DFT results

r²SCAN predicts that Ti4Mn3Rh (No. 123) has a N(E) within ~0.2 eV of E_F of 0.814 states/eV per atom.
SCAN gives SiO2 (P6322) (-3% uniaxial strain along [1-100]) (remark: doubtful: the cells may differ in a second way, such as a distortion that only some of them made, so their differences needn't come from the stated change) an orientationally averaged effective hole mass (harmonic average) of 1.955 m_0.
r²SCANh predicts that SnPtS4 (P-4m2) has a theoretical lowest direct bandgap of 2.444 eV.
PBEsol gives SrAg2SnS3Se (No. 1) (-0.75% uniaxial strain along [010]) a volume per atom of 23.7 Å³/atom.
PBEsol predicts that CaNbB4 (No. 191) has a formation enthalpy of -0.59 eV per atom.
r²SCAN predicts that Sc2TeN (No. 123) has a Θ_D (elastic) of 438.8 K.
MS-PBEl predicts that NbNi4Al (F-43m) has a volume per atom of 12.1 Å³/atom.
HSEsol gives SrCa2N2 (No. 164) a volume per atom of 18.0 Å³/atom.